Simulation summary

Formula; Space group; Theory; Lowest optical phonon at the zone centre (negative if imaginary) [cm⁻¹]
TaNb3As2N2; Pmm2; PET-OMat-S (machine-learned potential); 76.17